Simulation summary

formula & symmetry & case & theory & result \\
\hline
CoZnSnO4 & Imma & neutral zinc-on-cobalt antisite defect, calculated in a cell of 28 atoms & PBEsol+DMFT & largest paramagnetic-state d-shell local moment at long times 2.865 μB; largest equal-time local magnetic moment of any d shell 2.890 μB \\
Sr3SiCl2 & Immm & - & PET-MAD-S 1.6 (machine-learned potential) & volume per atom 31.4 Å^3/atom \\
Ca2Cu4AlGe3 & C222 & Fe substituting for Cu (site 2 of 3), 1 in 12 & DFT (PBEsol) & ΔE_sub 0.23 eV \\
V5Sn & Cmmm & (100) surface, 8.7 Å film & DFT (r2SCAN) & N(E) within ~0.2 eV of E_F 1.044 states/eV per atom \\